Simulation summary

formula, space group, system, method, remark, top zone-centre optical mode [cm-1]
GaAl4PSb4, R3m, +3% biaxial strain in the (0001) plane, GGA-PBEsol, without LO-TO splitting, 408
LiCd2InSe2S2, Fmm2, -, r²SCAN, without LO-TO splitting, 336
ZrTiTe4, C2/m, -, rVV10, without LO-TO splitting, 228
In2AlBi3, Cm, on the lattice of In2AlSb3, r²SCAN, without LO-TO splitting, 230